First-principles data

rev-vdW-DF2 gives Pt_5 on fully CH3-terminated Si(111) (one CH3 on each top Si atom) (lowest-energy structure found, unreacted with the surface) (remark: the same calculation in r2SCAN+rVV10 missed its lab check; includes a change of depth between the clusters; a larger cell may hold a lower, longer shape; rests on an intact structure that is metastable against reacting with the surface) an energy to split into adsorbed clusters of 3 and 2 atoms of 2.37 eV.